With DFT-r2SCAN, we obtain for a sheet of Pd2GeO6 a CBM depth below vacuum of 6.38 eV.